Computed values

Task: estimate the ωB97X-D3(BJ) result for gaseous Ta(OEt)2⁻ (triplet, anion of: diethoxotantalum) (remark: a ground state's spin is unsure).
Answer: Hirshfeld charge on the Ta atom -0.30 e, Hirshfeld charge on each ethoxo ligand -0.35 e, Hirshfeld spin population on the Ta atom 2.00 and Hirshfeld spin population on each ethoxo ligand 0

Task: estimate the ωB97X-D3(BJ) result for gaseous TaCl4(OtBu)⁺ (doublet, cation of: (tert-butoxo)tetrachlorotantalum).
Answer: Hirshfeld charge on the Ta atom 0.71 e, least positive Hirshfeld charge on one Cl atom -0.04 e, most positive Hirshfeld charge on one Cl atom 0.07 e, Hirshfeld charge on the tert-butoxo ligand 0.21 e, Hirshfeld spin population on the Ta atom 0.01 and lowest Hirshfeld spin population on one Cl atom 0.00

Q: What does ωB97X-D3(BJ) give for gaseous Ta(NEt2)2⁺ (singlet, rearranged, cation of: bis(diethylamido)tantalum) (remark: a ground state's spin is unsure)?
A: The Hirshfeld charge on the Ta atom is 0.55 e.

Task: estimate the ωB97X-D3(BJ) result for gaseous Ta(NH2)2 (name: diamidotantalum).
Answer: Hirshfeld charge on the Ta atom 0.24 e, Hirshfeld charge on each amido ligand -0.12 e, Hirshfeld spin population on the Ta atom 0.99 and Hirshfeld spin population on each amido ligand 0.01

Q: What does ωB97X-D3(BJ) give for gaseous Ta(OEt)2 (name: diethoxotantalum) (remark: a ground state's spin is unsure)?
A: The Hirshfeld charge on the Ta atom is 0.28 e, the Hirshfeld charge on each ethoxo ligand is -0.14 e, the Hirshfeld spin population on the Ta atom is 1.00 and the Hirshfeld spin population on each ethoxo ligand is 0.

Task: estimate the ωB97X-D3(BJ) result for gaseous TaOBr2⁻ (singlet, anion of: dibromooxotantalum).
Answer: Hirshfeld charge on the Ta atom 0.09 e, Hirshfeld charge on the O atom -0.47 e and Hirshfeld charge on each Br atom -0.31 e

Q: What does ωB97X-D3(BJ) give for gaseous TaBr (name: tantalum monobromide) (remark: a ground state's spin is unsure)?
A: The Hirshfeld charge on the Ta atom is 0.15 e, the Hirshfeld charge on the Br atom is -0.15 e, the Hirshfeld spin population on the Ta atom is 1.95 and the Hirshfeld spin population on the Br atom is 0.06.

Q: What does ωB97X-D3(BJ) give for gaseous Ta(NtBu)(NH2)2⁺ (singlet, cation of: diamido(tert-butylimido)tantalum)?
A: The Hirshfeld charge on the Ta atom is 1.02 e, the Hirshfeld charge on the tert-butylimido ligand is -0.03 e and the Hirshfeld charge on each amido ligand is 0.00 e.

Q: What does ωB97X-D3(BJ) give for gaseous TaMe2⁺ (triplet, cation of: dimethyltantalum)?
A: The Hirshfeld charge on the Ta atom is 0.94 e, the Hirshfeld charge on each methyl ligand is 0.03 e, the Hirshfeld spin population on the Ta atom is 1.91 and the Hirshfeld spin population on each methyl ligand is 0.04.

Task: estimate the ωB97X-D3(BJ) result for gaseous TaCl2(OMe) (name: dichloro(methoxo)tantalum).
Answer: Hirshfeld charge on the Ta atom 0.39 e, Hirshfeld charge on each Cl atom -0.16 e and Hirshfeld charge on the methoxo ligand -0.06 e

Q: What does ωB97X-D3(BJ) give for gaseous TaCl4(OiPr) (name: tetrachloro(isopropoxo)tantalum)?
A: The Hirshfeld charge on the Ta atom is 0.67 e, the least positive Hirshfeld charge on one Cl atom is -0.20 e, the most positive Hirshfeld charge on one Cl atom is -0.15 e and the Hirshfeld charge on the isopropoxo ligand is 0.02 e.

Q: What does ωB97X-D3(BJ) give for gaseous TaF3(OH)⁻ (singlet, anion of: trifluoro(hydroxo)tantalum)?
A: The Hirshfeld charge on the Ta atom is 0.21 e, the least positive Hirshfeld charge on one F atom is -0.32 e, the most positive Hirshfeld charge on one F atom is -0.30 e and the Hirshfeld charge on the hydroxo ligand is -0.27 e.

Task: estimate the ωB97X-D3(BJ) result for gaseous TaMe4⁺ (singlet, cation of: tetramethyltantalum).
Answer: Hirshfeld charge on the Ta atom 0.92 e and Hirshfeld charge on each methyl ligand 0.02 e

Task: estimate the ωB97X-D3(BJ) result for gaseous TaCl4(OH) (name: tetrachloro(hydroxo)tantalum).
Answer: Hirshfeld charge on the Ta atom 0.68 e, least positive Hirshfeld charge on one Cl atom -0.20 e, most positive Hirshfeld charge on one Cl atom -0.12 e and Hirshfeld charge on the hydroxo ligand -0.09 e

Task: estimate the ωB97X-D3(BJ) result for gaseous TaF4(OtBu)⁻ (doublet, anion of: (tert-butoxo)tetrafluorotantalum).
Answer: Hirshfeld charge on the Ta atom 0.62 e, least positive Hirshfeld charge on one F atom -0.32 e, most positive Hirshfeld charge on one F atom -0.31 e, Hirshfeld charge on the tert-butoxo ligand -0.36 e, Hirshfeld spin population on the Ta atom 0.82 and lowest Hirshfeld spin population on one F atom 0.01

Q: What does ωB97X-D3(BJ) give for gaseous Ta(NMe2) (name: (dimethylamido)tantalum)?
A: The Hirshfeld charge on the Ta atom is 0.10 e, the Hirshfeld charge on the dimethylamido ligand is -0.10 e, the Hirshfeld spin population on the Ta atom is 1.93 and the Hirshfeld spin population on the dimethylamido ligand is 0.07.

Task: estimate the ωB97X-D3(BJ) result for gaseous Ta(NtBu)H⁺ (doublet, cation of: (tert-butylimido)hydridotantalum).
Answer: Hirshfeld charge on the Ta atom 1.01 e, Hirshfeld charge on the tert-butylimido ligand 0.05 e, Hirshfeld charge on the lone H on the central Ta -0.07 e, Hirshfeld spin population on the Ta atom 1.03, Hirshfeld spin population on the tert-butylimido ligand -0.03 and Hirshfeld spin population on the lone H on the central Ta 0.00

Task: estimate the ωB97X-D3(BJ) result for gaseous TaCl3(NMe2)⁻ (singlet, anion of: trichloro(dimethylamido)tantalum) (remark: a ground state's spin is unsure).
Answer: Hirshfeld charge on the Ta atom 0.22 e, Hirshfeld charge on each Cl atom -0.33 e and Hirshfeld charge on the dimethylamido ligand -0.23 e

Task: estimate the ωB97X-D3(BJ) result for gaseous TaClBr3⁻ (triplet, anion of: tribromochlorotantalum).
Answer: Hirshfeld charge on the Ta atom 0.26 e, Hirshfeld charge on the Cl atom -0.31 e, Hirshfeld charge on each Br atom -0.32 e, Hirshfeld spin population on the Ta atom 1.57, Hirshfeld spin population on the Cl atom 0.10 and Hirshfeld spin population on each Br atom 0.11

Q: What does ωB97X-D3(BJ) give for gaseous Ta(NtBu)Br (name: bromo(tert-butylimido)tantalum) (remark: a ground state's spin is unsure)?
A: The Hirshfeld charge on the Ta atom is 0.38 e, the Hirshfeld charge on the tert-butylimido ligand is -0.21 e and the Hirshfeld charge on the Br atom is -0.17 e.

Task: estimate the ωB97X-D3(BJ) result for gaseous TaMeCl (name: chloro(methyl)tantalum) (remark: a ground state's spin is unsure).
Answer: Hirshfeld charge on the Ta atom 0.38 e, Hirshfeld charge on the methyl ligand -0.17 e, Hirshfeld charge on the Cl atom -0.21 e, Hirshfeld spin population on the Ta atom 2.88, Hirshfeld spin population on the methyl ligand 0.07 and Hirshfeld spin population on the Cl atom 0.05

Task: estimate the ωB97X-D3(BJ) result for gaseous TaCl5(SMe2) (name: pentachloro(dimethyl sulfide)tantalum).
Answer: Hirshfeld charge on the Ta atom 0.52 e, least positive Hirshfeld charge on one Cl atom -0.18 e, most positive Hirshfeld charge on one Cl atom -0.11 e and Hirshfeld charge on the dimethyl sulfide ligand 0.26 e

Q: What does ωB97X-D3(BJ) give for gaseous TaOF (name: fluorooxotantalum)?
A: The Hirshfeld charge on the Ta atom is 0.59 e, the Hirshfeld charge on the O atom is -0.38 e and the Hirshfeld charge on the F atom is -0.21 e.

Task: estimate the ωB97X-D3(BJ) result for gaseous TaF5(NMe3) (name: pentafluoro(trimethylamine)tantalum).
Answer: Hirshfeld charge on the Ta atom 0.87 e, least positive Hirshfeld charge on one F atom -0.23 e, most positive Hirshfeld charge on one F atom -0.21 e and Hirshfeld charge on the trimethylamine ligand 0.28 e